With r2SCAN+U, we obtain for potassium lithium cerium bromide (KLiCeBr₅) (C2/c, #15) a mean Bader atomic volume of potassium of 23.9 Å3, a mean Bader atomic volume of lithium of 4.0 Å3, a mean Bader atomic volume of cerium of 21.1 Å3 and a mean Bader atomic volume of bromine of 45.6 Å3. With DFT (r2SCAN), we obtain for magnesium vanadium oxide (Mg₂V₂O₇) (C2/c, #15) a magnitude of e²qQ/h at the V site of 4.02 MHz and a highest NQR transition frequency for V of 0.838 MHz. With r2SCAN shifted to the HSE06 gap, we obtain for NaInP₂S₇ (C2, #5) an optical absorption edge at 1 μm⁻¹ (direct transitions only) of 3.28 eV, a calculated onset–gap separation (E_onset − E_gap) of 0.28 eV, an optical absorption edge at 10 μm⁻¹ (direct transitions only) of 3.50 eV, a direct-transition absorption coefficient α(589 nm) of 0.00 per μm and an ideal solar cell efficiency for a 0.5 μm thick absorber with direct absorption only of 2.8 %. Calculations on Y3FeAg (P21/m) with DFT (r2SCAN) yield an electric field gradient Vzz at Fe of -3.70 ×10²¹ V/m², an EFG asymmetry (Fe) of 0.26, an electric field gradient Vzz at Ag of 5.02 ×10²¹ V/m² and an EFG asymmetry (Ag) of 0.84. With DFT (r2SCAN), we obtain for the V-Co-Ni compound VCoNi₆ (Amm2, #38) a Co–Ni nearest-neighbor distance of 2.45 Å, a nearest-neighbour spacing d(Ni–Ni) of 2.46 Å and a V–Ni nearest-neighbor distance of 2.46 Å. With DFT (r2SCAN), we obtain for the Zr-Pd-Al compound Zr₂Pd₂Al (C2/c, #15) a ρλ product along the least favorable axis of 26.7 ×10⁻¹⁶ Ω m². Calculations on the Ca-Cu-Au-Ga compound Ca₂Cu₃AuGa₄ (P4̄m2, #115) with DFT (r2SCAN) yield an electric field gradient Vzz at Ca of 0.67 ×10²¹ V/m², an EFG asymmetry (Ca) of 0.12, a magnitude of e²qQ/h at the Ca site of 0.665 MHz and a highest NQR transition frequency for Ca of 0.142 MHz. With DFT (r2SCAN), we obtain for lanthanum palladium zinc germanide (La₂Pd₄Zn₃Ge) (P4̄m2, #115) a mean atomic volume of 19.5 Å3/atom. With DFT (r2SCAN), we obtain for Y₄CuSe₂S (P2/m, #10) an imaginary part of the interband dielectric function at 0.5 eV of 37, an imaginary part of the interband dielectric function at 0.75 eV of 30, an imaginary part of the interband dielectric function at 1 eV of 24, an imaginary part of the interband dielectric function at 1.25 eV of 15, an imaginary part of the interband dielectric function at 1.5 eV of 12 and an imaginary part of the interband dielectric function at 2 eV of 6.9. Calculations on Y2Ni2Ga (C2/c) with DFT (r2SCAN) yield a single-crystal elastic constant C11 of 145 GPa, a single-crystal elastic constant C12 of 72.2 GPa, a single-crystal elastic constant C13 of 72.9 GPa, a single-crystal elastic constant C22 of 137 GPa, a single-crystal elastic constant C23 of 76.0 GPa and a single-crystal elastic constant C33 of 146 GPa. With DFT (r2SCAN), we obtain for Co2FeSnO6 (R3) a Curie temperature of 184 K, a mean-field critical temperature of 262 K, a Weiss constant θ of -198 K, a magnon energy bandwidth of 60 meV, a spin-wave exchange stiffness D of 340 meV Å² and a micromagnetic exchange stiffness of 2.6 pJ/m. With DFT (r2SCAN), we obtain for the Ca-Ga-Sn compound Ca₄Ga₂Sn₅ (P2/m, #10) a bandwidth of hyperbolic dispersion of 0.00 eV and an absorptive part ε2 of the interband dielectric function averaged from 800 to 2500 nm of 29. Calculations on Ce (Cmcm) with DFT (r2SCAN) yield a single-crystal elastic constant C44 of 36.3 GPa, a single-crystal elastic constant C55 of 38.8 GPa and a single-crystal elastic constant C66 of 39.3 GPa. With DFT (r2SCAN), we obtain for the La-Ag-Au compound La₈AgAu₂ (C2/m, #12) a heat of formation of -0.38 eV per atom. Calculations on platinum silver antimonide (PtAgSb) (F4̄3m, #216) with DFT (r2SCAN) yield an average Pt Bader charge of -0.76 e, an average Ag Bader charge of 0.16 e and an average Sb Bader charge of 0.60 e. With DFT (r2SCAN), we obtain for lithium holmium antimonide (Li₃HoSb₂) (P3̄m1, #164) a Li–Sb nearest-neighbor distance of 2.72 Å, a nearest-neighbour spacing d(Li–Li) of 2.81 Å and a Ho–Sb nearest-neighbor distance of 3.15 Å. Calculations on the Ca-Ir compound Ca₂Ir (C2/m, #12) with DFT (r2SCAN) yield a mean atomic volume of 25.9 Å3/atom. With DFT (r2SCAN), we obtain for the W-Ni-Rh compound WNi₄Rh (C2/m, #12) a W-5d N(EF) per eV per W atom of 0.87, a Ni-3d N(EF) per eV per Ni atom of 0.78 and a Rh-4d N(EF) per eV per Rh atom of 1.10. With DFT (r2SCAN), we obtain for the V-Fe-Ru compound VFeRu (P3̄m1, #164) an absorption cross section per unit volume of a small sphere in water from 400 to 700 nm of 7.6 μm²/μm³ and an absorption cross section per unit volume of a small sphere in water from 700 to 1350 nm of 3.6 μm²/μm³. Calculations on the Mn-Ni-Al compound MnNi₃Al₂ (P3̄m1, #164) with DFT (r2SCAN) yield an imaginary part of the interband dielectric function at 0.5 eV of 81, an imaginary part of the interband dielectric function at 0.75 eV of 62, an imaginary part of the interband dielectric function at 1 eV of 30, an imaginary part of the interband dielectric function at 1.25 eV of 24, an imaginary part of the interband dielectric function at 1.5 eV of 16 and an imaginary part of the interband dielectric function at 2 eV of 17. Calculations on barium rhodium arsenide (BaRh₆As₄) (P6̄m2, #187) with DFT (r2SCAN) yield a CIE L* of 78, a CIELAB a* (+ red, − green) of -4, a yellowness (b*) of 2 and a metric chroma C*ab of 4. With r2SCAN+rVV10, we obtain for K₂ThBr₂Cl₄ (I4/mmm, #139) a hole effective mass in the ab plane of 4.7 mₑ and a mh* along c of 1.1 mₑ. Calculations on cesium uranium selenide (Cs₂USe₃) (Cmcm, #63) with hybrid DFT (HSE06) yield a calculated minimum direct band gap of 2.62 eV. With DFT (r2SCAN), we obtain for the Zr-Ag-Bi compound Zr₆AgBi (Fmmm, #69) a Zr-4d N(EF) per eV per Zr atom of 1.06, an Ag-4d N(EF) per eV per Ag atom of 0.055, a Bi-6s N(EF) per eV per Bi atom of 0.024 and a Bi-6p N(EF) per eV per Bi atom of 0.28. With DFT (r2SCAN), we obtain for RhTe2 (Pa-3) an imaginary part of the interband dielectric function at 0.5 eV of 39, an imaginary part of the interband dielectric function at 0.75 eV of 22, an imaginary part of the interband dielectric function at 1 eV of 13, an imaginary part of the interband dielectric function at 1.25 eV of 9.3, an imaginary part of the interband dielectric function at 1.5 eV of 9.1 and an imaginary part of the interband dielectric function at 2 eV of 19. With r2SCAN+rVV10, we obtain for C₆H₉ClCuN₂O₄ (P1̄, #2) a H–O nearest-neighbor distance of 0.97 Å, a H–C nearest-neighbor distance of 1.08 Å, a C–O nearest-neighbor distance of 1.23 Å, a N–C nearest-neighbor distance of 1.33 Å, a Cu–O nearest-neighbor distance of 1.94 Å and a Cu–Cl nearest-neighbor distance of 2.25 Å. Calculations on sodium lead indium chloride (NaPb₂InCl₆) (R3, #146) with r2SCAN+rVV10 yield an energy offset between the first and second valence bands of 0.93 eV. Calculations on RbTe3O6F (R-3) with DFT (r2SCAN) yield an O 2p orbital occupancy per atom of 5.0, a centre of gravity of the occupied O 2p states with respect to the top of the valence band of -2.80 eV, a F 2p orbital occupancy per atom of 5.7 and a centre of gravity of the occupied F 2p states with respect to the top of the valence band of -3.56 eV. Calculations on the Zr-Co-Pd-In compound ZrCoPdIn (F4̄3m, #216) with DFT (r2SCAN) (remark: metallic, and in good metals electrons carry most of the heat) yield a Pugh ratio (K/G) of 2.33, a vl of 4.99 km/s, a S-wave velocity VS of 2.61 km/s, a Debye velocity of 2.92 km/s, a Debye temperature of 338 K and a minimum phonon thermal conductivity of 0.86 W/m·K. Calculations on rubidium lead lanthanum chloride (RbPbLaCl₆) (P3̄1c, #163) with r2SCAN+rVV10 yield a La 4f orbital occupancy per atom of 0.2, a centre of gravity of the occupied La 4f states with respect to the top of the valence band of -1.08 eV, a Cl 3p orbital occupancy per atom of 5.5 and a centre of gravity of the occupied Cl 3p states with respect to the top of the valence band of -1.40 eV. With hybrid DFT (HSE06), we obtain for ordered Ba₀.₅Ca₀.₅Al₂O₄ (P3̄1m, #162) a calculated band-gap energy of 6.32 eV. Calculations on barium vanadium oxide (Ba₅V₅O₁₄) (C2/m, #12) with r2SCAN+U yield a hole effective mass along the a axis of 1.4 mₑ, a hole effective mass along b of 2.3 mₑ and a mh* along c of 40 mₑ.